Simulation summary

Q: What does rev-vdW-DF2 give for ZrOTe (Cmc21)?
A: The V/N is 19.7 Å³/atom.